First-principles data

Crystal	Case	Method	Remark	log10 of the uptake rate ratio of Cu(111) to SiO<sub>2</sub> at 150 °C	log10 of the uptake rate ratio of Cu(111) to SiO<sub>2</sub> at 250 °C	log10 of the uptake rate ratio of Cu(111) to SiO<sub>2</sub> at 350 °C
bare Cu(111) vs. a-SiO<sub>2</sub> (4.1 OH/nm²)	initial uptake of (cyclopentadienyl)tris(dimethylamido)hafnium after the inhibitor bis(dimethylamino)dimethylsilane (100 Pa; a full layer wherever it stays), precursor at 10 Pa	transition-state theory on r²SCAN+rVV10 (no better than guessing on published processes)	this method missed its lab check on sticking probabilities; first steps on ideal surfaces, not a film's selectivity; one patch of a glass that a learned potential made; the slab has a lower form; this approach missed its lab check on selectivity; uptake on Cu(111) may be too high; uptake on SiO2 is rough	8.9	8.8	8.3